First-principles data

At the PBEsol level, Ca$_{2}$Os$_{2}$Ge$_{2}$C [C2/m, #12] (remark: without LO-TO splitting) shows a top optical phonon of 946 cm-1.

At the HSE06 level, YScAu$_{4}$ [C2/m, #12] (remark: without LO-TO splitting) shows a top optical phonon of 238 cm-1.

According to rVV10, HgAlSBr [P3m1, #156] (on the lattice of HgAlSCl) (remark: without LO-TO splitting) has a top optical phonon of 493 cm-1.

At the r²SCAN+D3(BJ)-ATM level, lithium tetrathioantimonate (Li$_{3}$SbS$_{4}$) [I-42m, #121] (remark: without LO-TO splitting) shows a top optical phonon of 397 cm-1.

According to PBEsol, Mg$_{2}$Zn$_{3}$O$_{5}$ [I-4m2, #119] (at 6 GPa) (remark: without LO-TO splitting) has a top optical phonon of 641 cm-1.

At the r2SCAN level, HgZn$_{4}$Se$_{2}$Te$_{3}$ [R3m, #160] (+2.4% uniaxial strain along [11-20], other dimensions held) (remark: without LO-TO splitting) shows a top optical phonon of 214 cm-1.

At the PBEsol level, RbAcSe2 [P63/mmc] (on the lattice of RbAcTe2) (remark: without LO-TO splitting) shows a top optical phonon of 142 cm-1.

At the PET-OMAD-S (machine-learned potential) level, Rb$_{2}$SnCd$_{2}$Te$_{4}$ [C2/m, #12] (remark: without LO-TO splitting) shows a top optical phonon of 162 cm-1.

At the r2SCAN level, silver(I) phosphate (Ag$_{3}$PO$_{4}$) [P-3m1, #164] (remark: without LO-TO splitting) shows a top optical phonon of 1001 cm-1.

At the r2SCAN level, MgSnP2O8 [C2/m] (-0.5% biaxial strain in the (100) plane) (remark: without LO-TO splitting) shows a top optical phonon of 1249 cm-1.

At the HISS level, CaAu$_{2}$Ge$_{2}$ [I4/mmm, #139] (remark: without LO-TO splitting) shows a top optical phonon of 260 cm-1.

At the PET-OMat-S (machine-learned potential) level, KCoSe$_{2}$ [R3m, #160] (remark: without LO-TO splitting) shows a top optical phonon of 254 cm-1.